DFT results

Q: What does r²SCAN give for KAgSe (P4/nmm)?
A: The static dielectric constant ε0 in the Fröhlich polaron model is 13.2.

Task: estimate the r²SCAN result for LiBeP (P4/nmm).
Answer: static dielectric constant ε0 in the Fröhlich polaron model 14.6

Task: estimate the r²SCAN result for YAu3F6 (P-31m).
Answer: static dielectric constant ε0 in the Fröhlich polaron model 7.8

Task: estimate the r²SCAN result for chalcopyrite silver aluminium diselenide (I-42d).
Answer: static dielectric constant ε0 in the Fröhlich polaron model 8.5